Computed values

[DFT (PBE)] wurtzite AlP (space group P63mc), (10-10) surface, 6.7 Å film: calculated smallest direct gap = 2.123 eV; vs lab value: bulk AlP (phase not stated): smallest direct gap 3.62 eV (77 K)
[DFT-LDA] ordered WAsI0.5Br0.5 (space group Pm) (remark: doubtful: it includes the strain energy of another functional's geometry): energy of formation = 0.00 eV/atom
[PET-OMat-S (machine-learned potential)] AuCuAl4 (space group I422): shear modulus (Hill average) = 19.58 GPa, Young's modulus (Hill average) = 55.07 GPa, elastic constant C11 = 135.5 GPa, elastic constant C12 = 84.63 GPa, elastic constant C13 = 75.30 GPa, elastic constant C33 = 138.6 GPa
[DFT (PBEsol)] LiZn3 (space group P63/mmc), neutral Zn vacancy, 24-atom cell, Zn-rich (remark: doubtful: it includes the strain energy of another functional's geometry): defect formation energy = 1.01 eV